[r2SCAN meta-GGA] Al substituting for Si at the Σ5 (310)[001] symmetric tilt grain boundary in fluorite CoSi2, 1.12 solute atoms per nm² (remark: a lower structure may exist): min. Al-Co interatomic distance, d_min = 2.46 Å, min. Al-Si interatomic distance, d_min = 2.54 Å, Al solute Bader net charge = 2.09 e, solute-induced expansion normal to the boundary (relative to the clean boundary) = 0.01 Å